First-principles data

trigonal CoAuAgSn2(11-20) surface (space group P3m1), film thickness 4.3 Å; r²SCAN; mean nearest-neighbour (NN) spacing: 2.697 Å; film thickness measured between the outermost atomic centers: 2.966 Å; shortest interatomic distance: 2.655 Å
tetragonal CaCu4Zn4(101) surface (space group I4/m), film thickness 7.6 Å; r²SCAN; mean nearest-neighbour (NN) spacing: 2.484 Å; film thickness measured between the outermost atomic centers: 5.970 Å; shortest interatomic distance: 2.381 Å
CsAuSe2S (space group C2/c), (001) surface, 14.1 Å film; HSE; mean nearest-neighbour (NN) spacing: 2.545 Å; film thickness measured between the outermost atomic centers: 13.70 Å; shortest interatomic distance: 2.221 Å
IrCo2Ni, (11-20)-oriented slab, thickness ~8 Å, Rh replacing the outermost Co atoms; GGA-PBEsol; mean nearest-neighbour (NN) spacing: 2.433 Å; thickness d from the bottommost to the topmost atom: 6.486 Å; shortest interatomic distance between a substituted site and the remainder of the film: 2.478 Å
monoclinic dithallium tritelluride (Tl2Te3) (space group C2/c), (010) facet, film thickness 12.9 Å; r²SCAN; mean nearest-neighbour (NN) spacing: 3.072 Å; film thickness measured between the outermost atomic centers: 11.19 Å; shortest interatomic distance: 2.792 Å
Al3AsSb2 (space group I-4m2), (100) surface, 10.6 Å film; HSE; mean nearest-neighbour (NN) spacing: 2.554 Å; film thickness measured between the outermost atomic centers: 9.137 Å; shortest interatomic distance: 2.431 Å
orthorhombic La3As2S(100) surface (space group Immm), film thickness 8.5 Å; r²SCAN; mean nearest-neighbour (NN) spacing: 2.906 Å; film thickness measured between the outermost atomic centers: 6.521 Å; shortest interatomic distance: 2.866 Å
rhombohedral CdHg3Te4(11-20) surface (space group R3m), film thickness 4.6 Å; r²SCAN; mean nearest-neighbour (NN) spacing: 2.760 Å; film thickness measured between the outermost atomic centers: 2.830 Å; shortest interatomic distance: 2.759 Å
monoclinic Ag4ZnIn2(100) surface (space group C2/m), film thickness 17.4 Å; r²SCAN; mean nearest-neighbour (NN) spacing: 2.751 Å; film thickness measured between the outermost atomic centers: 16.18 Å; shortest interatomic distance: 2.618 Å
tetragonal Mg3Ge2(100) surface (space group P4_32_12), film thickness 8.0 Å; GGA-PBEsol; mean nearest-neighbour (NN) spacing: 2.695 Å; film thickness measured between the outermost atomic centers: 7.677 Å; shortest interatomic distance: 2.587 Å
Ca3N2 (space group C2/m), (001) surface, 15.1 Å film; r²SCAN; mean nearest-neighbour (NN) spacing: 2.324 Å; film thickness measured between the outermost atomic centers: 15.38 Å; shortest interatomic distance: 2.174 Å
Ca6S5 (space group C2/m), (010) surface, 11.9 Å film; HSE; mean nearest-neighbour (NN) spacing: 2.765 Å; film thickness measured between the outermost atomic centers: 10.01 Å; shortest interatomic distance: 2.740 Å